{"compound": "In-Ga-Zn oxide (amorphous, 2:3:1 metal atomic ratio)", "system": "O atom (neighbours Ga at 1.92 Å (which has 4 O), Ga at 1.97 Å (5 O), Ga at 1.98 Å (4 O), In at 2.43 Å (6 O)), defect-free, quenched sample 6, 1 eV broadening, energy scale calibrated to ZnO's measured peak", "method": "r²SCAN with a full core hole", "remark": "not checked against measurements; a learned potential made the glass", "O K-edge absorption cross section at the 1st of 2 peaks [Mb]": 1.45, "O K-edge XAS peak cross-section (peak 2 of 2) [Mb]": 0.95}
{"compound": "InGaZnO4 quenched into the amorphous state at 3 K ps⁻¹", "system": "O atom (of a hydroxyl; neighbours Ga at 1.89 Å (which has 4 O), Zn at 2.03 Å (4 O), Zn at 2.13 Å (5 O); H at 1.018 Å; 1.02 Å from the defect) at interstitial H (charge +1; as a hydroxyl; nearest metals Ga at 2.2 Å, Zn at 2.4 Å, Zn at 2.4 Å, Zn at 2.5 Å and In at 2.7 Å), 1 eV broadening, energy scale calibrated to ZnO's measured peak", "method": "r²SCAN with a full core hole", "remark": "not checked against measurements; a learned potential made the glass", "absorption cross-section at the only O K-edge peak [Mb]": 1.56}
{"compound": "amorphous Ga-Zn oxide (Ga:Zn = 2:1)", "system": "O atom (neighbours Ga at 1.89 Å (which has 4 O), Ga at 1.91 Å (5 O), Ga at 1.98 Å (5 O), Zn at 2.12 Å (4 O); 3.74 Å from the defect) at an O vacancy (charge +2; the missing O was bonded to 2 Ga and 1 Zn; nearest metals Zn at 2.2 Å, Ga at 2.9 Å, Ga at 3.4 Å, Ga at 3.4 Å and Zn at 3.4 Å), 1 eV broadening, energy scale calibrated to ZnO's measured peak", "method": "r²SCAN with a full core hole", "remark": "not checked against measurements; a learned potential made the glass; includes a lasting rearrangement of the glass", "O K-edge absorption cross section at the 1st of 3 peaks [Mb]": 1.42, "O K-edge XAS peak cross-section (peak 2 of 3) [Mb]": 0.77, "O K-edge NEXAFS cross section at the 3rd of 3 maxima [Mb]": 0.67}
{"compound": "amorphous oxide of In and Ga in the atomic ratio 1:2", "system": "O atom (of a hydroxyl; neighbours Ga at 1.90 Å (which has 4 O), Ga at 2.15 Å (6 O), In at 2.59 Å (5 O); H at 0.986 Å; 0.99 Å from the defect) at interstitial H (charge +1; as a hydroxyl; nearest metals Ga at 2.3 Å, Ga at 2.7 Å, In at 2.7 Å, Ga at 2.8 Å and Ga at 2.9 Å), 1 eV broadening, energy scale calibrated to ZnO's measured peak", "method": "LAK with a full core hole on r²SCAN geometries", "remark": "not checked against measurements; a learned potential made the glass; includes a lasting rearrangement of the glass", "O K-edge absorption cross section at the 1st of 4 peaks [Mb]": 0.81, "O K-edge XAS peak cross-section (peak 2 of 4) [Mb]": 1.02, "O K-edge NEXAFS cross section at the 3rd of 4 maxima [Mb]": 1.07, "peak absorption cross section σ_peak at the oxygen K edge (4th peak out of 4) [Mb]": 1.12}
{"compound": "amorphous oxide of In and Zn in the atomic ratio 1:2", "system": "O atom (of a hydroxyl; neighbours Zn at 1.88 Å (which has 4 O), In at 2.13 Å (5 O); H at 1.016 Å; 1.02 Å from the defect) at interstitial H (charge +1; as a hydroxyl; nearest metals Zn at 2.3 Å, In at 2.7 Å, Zn at 2.8 Å, In at 2.9 Å and Zn at 3.0 Å), 1 eV broadening, energy scale calibrated to ZnO's measured peak", "method": "r²SCAN with half a core hole", "remark": "not checked against measurements; a learned potential made the glass; includes a lasting rearrangement of the glass", "O K-edge absorption cross section at the 1st of 3 peaks [Mb]": 0.79, "O K-edge XAS peak cross-section (peak 2 of 3) [Mb]": 1.15, "O K-edge NEXAFS cross section at the 3rd of 3 maxima [Mb]": 0.71}
{"compound": "amorphous In-Ga-Zn oxide (In:Ga:Zn = 3:2:1)", "system": "O atom (neighbours Zn at 1.95 Å (which has 5 O), In at 2.15 Å (5 O), In at 2.17 Å (5 O), In at 2.22 Å (6 O)), defect-free, quenched sample 8, 1 eV broadening, energy scale calibrated to ZnO's measured peak", "method": "r²SCAN with half a core hole", "remark": "not checked against measurements; a learned potential made the glass", "O K-edge absorption cross section at the 1st of 3 peaks [Mb]": 1.10, "O K-edge XAS peak cross-section (peak 2 of 3) [Mb]": 1.15, "O K-edge NEXAFS cross section at the 3rd of 3 maxima [Mb]": 0.88}
{"compound": "amorphous oxide of In and Ga in the atomic ratio 1:5", "system": "O atom (of a hydroxyl; neighbours Ga at 1.95 Å (which has 4 O), Ga at 2.24 Å (5 O), In at 2.24 Å (6 O); H at 0.995 Å; 0.99 Å from the defect) at interstitial H (charge +1; as a hydroxyl; nearest metals Ga at 2.4 Å, Ga at 2.5 Å, Ga at 2.6 Å, In at 2.8 Å and Ga at 2.8 Å), 1 eV broadening, energy scale calibrated to ZnO's measured peak", "method": "r²SCAN with half a core hole", "remark": "not checked against measurements; a learned potential made the glass", "O K-edge absorption cross section at the 1st of 2 peaks [Mb]": 0.77, "O K-edge XAS peak cross-section (peak 2 of 2) [Mb]": 1.61}
{"compound": "amorphous oxide of Ga and Zn in the atomic ratio 1:1", "system": "O atom (neighbours Ga at 1.84 Å (which has 4 O), Ga at 1.86 Å (4 O), Zn at 2.02 Å (4 O)), defect-free, quenched sample 2, 1 eV broadening, energy scale calibrated to ZnO's measured peak", "method": "r²SCAN with a full core hole", "remark": "not checked against measurements; a learned potential made the glass", "O K-edge absorption cross section at the 1st of 3 peaks [Mb]": 1.09, "O K-edge XAS peak cross-section (peak 2 of 3) [Mb]": 1.06, "O K-edge NEXAFS cross section at the 3rd of 3 maxima [Mb]": 0.36}